Simulation summary

HSE06 on r²SCAN geometries predicts that a Zn atom (neighbours O at 1.85, 1.87 and 2.00 Å; nearest metal Ga at 3.04 Å; 2.22 Å from the defect) at an O vacancy (charge +2; the missing O was bonded to 1 In, 1 Ga and 2 Zn; nearest metals Zn at 2.2 Å, In at 2.5 Å, Ga at 2.7 Å, Zn at 3.0 Å and In at 3.5 Å) in a-InGaZnO$_{4}$ (cooling rate 3 K/ps) (remark: such values missed their lab check; a learned potential made the glass; includes a lasting rearrangement of the glass) has a quadrupole coupling C_Q of ⁶⁷Zn of 51.3 MHz and a field-gradient asymmetry η of 0.64.